| Crystal | Case | Theory | Remark | Result |
|---|---|---|---|---|
| amorphous SiO2 surface with an OH density of 4.1 nm⁻² | reaction [C4H9O3P]H* + RuCp2 → [C4H9O3P]Ru(C5H5)* + CpH (RuCp2 = bis(cyclopentadienyl)ruthenium) at a full inhibitor layer of butylphosphonic acid (bound by BuPO3H2 + OH* → PC4H10O3* + H2O; 3.4 per nm²), less one molecule per cell,, 1.45 nm² supercell | r2SCAN+rVV10 | one patch of a glass that a learned potential made; the slab has a lower form | reacting H-C distance at the transition state 1.42 Å; reacting Ru-O distance at the transition state 2.20 Å; reacting O-H distance at the transition state 1.19 Å; reacting Ru-C distance at the transition state (shortest of 5) 2.28 Å; reacting Ru-C distance at the transition state (longest of 5) 3.15 Å |
| amorphous HfO2 surface with an OH density of 6.7 nm⁻² | reaction O-H* + HfCp2Me2 → O-Hf(C5H5)2Me* + CH4 (HfCp2Me2 = bis(cyclopentadienyl)dimethylhafnium) at a full inhibitor layer of bis(dimethylamino)dimethylsilane (bound by SiMe2(NMe2)2 + H* → SiC4H12N* + C2H7N; 1.7 per nm²), 1.19 nm² supercell | r2SCAN+rVV10 | one patch of a glass that a learned potential made | reacting H-C distance at the transition state 1.57 Å; reacting Hf-O distance at the transition state 2.24 Å; reacting O-H distance at the transition state 1.04 Å; reacting Hf-C distance at the transition state 2.65 Å |
| amorphous Si3N4 with 4.3 NH2 and 4.3 NH per nm² | reaction N-H* + Ru(EtCp)2 → N-Ru(EtCp)* + EtCpH (Ru(EtCp)2 = bis(ethylcyclopentadienyl)ruthenium) at a full inhibitor layer of benzotriazole (bound by benzotriazole + NH2* → C6H4N3* + NH3; 3.4 per nm²), less one molecule per cell,, 1.16 nm² cell | r2SCAN+rVV10 | one patch of a glass that a learned potential made; the slab has a lower form | reacting H-C distance at the transition state 1.32 Å; reacting Ru-N distance at the transition state 2.15 Å; reacting N-H distance at the transition state 1.33 Å; reacting Ru-C distance at the transition state (shortest of 5) 2.15 Å; reacting Ru-C distance at the transition state (longest of 5) 2.91 Å |